Computed values

Within LAK, ordered Zr$_{0.5}$Ti$_{0.5}$N (space group P4/mmm) (remark: doubtful: it includes the strain energy of another functional's geometry) is found to have an enthalpy of formation of -1.74 eV per atom.
Within r2SCAN, La$_5$YO$_9$ (space group P3m1) is found to have a theoretical band-gap energy of 4.26 eV.
Within revPBE+D3(BJ), Cs$_2$LiBiBr$_6$ (space group P4/mmm) is found to have a volume of 36.4 Å³/atom.
Within PBEsol, Mg$_3$PdCu$_8$ (space group P$\bar{4}$m2) is found to have a volume of 13.5 Å³/atom.